Crystal	Symmetry	Functional	Remark	Result
Ta4ZrNbW2Co4	Amm2, #38	DFT-PBEsol	without LO-TO splitting	highest zone-center phonon frequency 336 cm⁻¹
K2SrCd2S4	C2/m, #12	DFT-PBEsol	-	static dielectric constant 11.4
Si2C	I-4m2, #119	vdW-DF-cx	-	volume 13.3 Å³ per atom
SrPtZnAl2	I4mm, #107	SevenNet-l3i5 (machine-learned potential)	-	elastic constant C44 23.70 GPa; Poisson's ratio (Hill average) 0.361; longitudinal speed of sound in a polycrystal 3.821 km/s; transverse speed of sound in a polycrystal 1.783 km/s; elastic Debye temperature 216.9 K